{"formula": "tetragonal Ba1 S2 Se1 Zr1", "sg": "No. 123", "xc": "HSE06", "computed E_gap [eV]": 1.0}